Computed values

| Formula | Case | Functional | Remark | Result |
|---|---|---|---|---|
| (010) face of orthorhombic NiSi (Pnma, b shortest), initially bare, with chlorine adsorbed at an areal density of 3.5 atoms nm⁻² | reaction 1/2 Cl2(g) → Cl(surface), 1.13 nm² surface cell | rev-vdW-DF2//r²SCAN+rVV10 | not checked against measurements; the starting surface has a lower form | mean reaction energy (from zero up to this coverage) -2.23 eV; mean reaction energy (from 0.9 per nm² up to this coverage) -2.19 eV |
| initially clean InP(110) with 4.1 adsorbed HBr molecules per nm² | reaction HBr(g) → HBr(surface, split or whole), 1.47 nm² surface cell | RPBE//r²SCAN+rVV10 | r2SCAN+rVV10 missed its lab check on metals | mean reaction energy (from zero up to this coverage) -1.27 eV; mean reaction energy (from 2.0 per nm² up to this coverage) -1.29 eV |
| initially clean AlN(10-10) after adsorption of 8.6 Cl atoms per nm² | reaction 1/2 Cl2(g) → Cl(surface), 0.93 nm² surface cell | r²SCAN+rVV10 | not checked against measurements; a rebuilt layer, which a real surface needn't reach | mean reaction energy (from zero up to this coverage) -1.67 eV; mean reaction energy (from 6.5 per nm² up to this coverage) 0.38 eV |
| initially clean NiAl(110) after adsorption of 4.3 N atoms per nm² | reaction 1/2 N2(g) → N(surface), 0.92 nm² surface cell | rev-vdW-DF2//r²SCAN+rVV10 | r2SCAN+rVV10 missed its lab check; a rebuilt layer, which a real surface needn't reach | mean reaction energy (from zero up to this coverage) -0.27 eV; mean reaction energy (from 1.1 per nm² up to this coverage) -0.23 eV |
| HCl/m-HfO2(-111) at a coverage of 10.7 HCl per nm², starting from the clean surface | reaction HCl(g) → HCl(surface, split or whole), 1.31 nm² surface cell | rev-vdW-DF2//r²SCAN+rVV10 | not checked against measurements; a rebuilt layer, which a real surface needn't reach | mean reaction energy (from zero up to this coverage) -0.96 eV; mean reaction energy (from 6.9 per nm² up to this coverage) -0.34 eV |
| (10-10) face of beta-Si3N4, initially unpassivated, after 0.8 N per square nanometer are each substituted with 3 Cl | reaction N(surface) + 3 HCl(g) → 3 Cl(surface) + NH3(g), 1.32 nm² surface cell | r²SCAN+rVV10 | not checked against measurements; a rebuilt layer, which a real surface needn't reach | mean reaction energy (from zero up to this coverage) -7.26 eV |
| F-adsorbed Si(100) (θ = 1.7 F/nm², clean starting surface: p(2×2), buckled dimers) | reaction HF(g) → F(surface) + 1/2 H2(g), 1.18 nm² surface cell | RPBE//r²SCAN+rVV10 | r2SCAN+rVV10 missed its lab check on metals | mean reaction energy (from zero up to this coverage) -1.67 eV |
| a-TiO2(101) (a = anatase), initially bare, with 0.9 O per nm² each replaced by 2 Cl | reaction O(surface) + 2 HCl(g) → 2 Cl(surface) + H2O(g), 1.16 nm² surface cell | RPBE//r²SCAN+rVV10 | not checked against measurements | mean reaction energy (from zero up to this coverage) -0.38 eV |
| initially bare Mo(110), after adsorbing 7.2 F per nm² | reaction F(g) → F(surface), 0.84 nm² cell | rev-vdW-DF2//r²SCAN+rVV10 | r2SCAN+rVV10 missed its lab check | mean reaction energy (from zero up to this coverage) -5.26 eV |
| HF/hydroxylated In2O3(111) (bixbyite, 0.6 HF per nm² adsorbed on a surface with 3.4 bridging OH per nm²) | reaction HF(g) → HF(surface, split or whole), 1.78 nm² surface cell | HSE06//r²SCAN+rVV10 | not checked against measurements | mean reaction energy (from zero up to this coverage) -1.38 eV |
| Si0.5Ge0.5(100)-(2×1) with one H per dimer atom, after I substitution of 6.5 H per nm² | reaction H(surface) + HI(g) → I(surface) + H2(g), 1.23 nm² surface cell | rev-vdW-DF2//r²SCAN+rVV10 | r2SCAN+rVV10 missed its lab check on metals; one random arrangement of the alloy | mean reaction energy (from zero up to this coverage) -0.86 eV; mean reaction energy (from 4.9 per nm² up to this coverage) -0.61 eV |
| rearranged OH-terminated amorphous Al2O3 with 3.6 OH/nm² replaced by F | reaction OH(surface) + HF(g) → F(surface) + H2O(g), 1.11 nm² surface cell | rev-vdW-DF2//r²SCAN+rVV10 | not checked against measurements; a rebuilt layer, which a real surface needn't reach; one patch of a glass that a learned potential made | mean reaction energy (from zero up to this coverage) -0.43 eV; mean reaction energy (from 1.8 per nm² up to this coverage) -0.38 eV |
| initially bare CoSi2(111), ending in a Si-Co-Si trilayer, after adsorbing 8.2 F per nm² | reaction 1/2 F2(g) → F(surface), 1.10 nm² cell | RPBE//r²SCAN+rVV10 | not checked against measurements | mean reaction energy (from zero up to this coverage) -3.84 eV; mean reaction energy (from 3.6 per nm² up to this coverage) -4.09 eV |
| initially bare Cu(110), after adsorbing 11.2 I per nm² | reaction 1/2 I2(g) → I(surface), 0.72 nm² cell | RPBE//r²SCAN+rVV10 | r2SCAN+rVV10 missed its lab check; a rebuilt layer, which a real surface needn't reach | mean reaction energy (from zero up to this coverage) -0.75 eV; mean reaction energy (from 8.4 per nm² up to this coverage) -0.48 eV |
| O-covered Al(111) at a coverage of 7.3 O atoms/nm², starting from the clean surface | reaction 1/2 O2(g) → O(surface), 0.83 nm² surface cell | rev-vdW-DF2//r²SCAN+rVV10 | r2SCAN+rVV10 missed its lab check | mean reaction energy (from zero up to this coverage) -4.68 eV; mean reaction energy (from 4.8 per nm² up to this coverage) -4.79 eV |
| initially bare Ni(100), after adsorbing 4.2 S per nm² | reaction H2S(g) → S(surface) + H2(g), 0.96 nm² cell | RPBE//r²SCAN+rVV10 | r2SCAN+rVV10 missed its lab check; its electronic state is in doubt | mean reaction energy (from zero up to this coverage) -2.20 eV |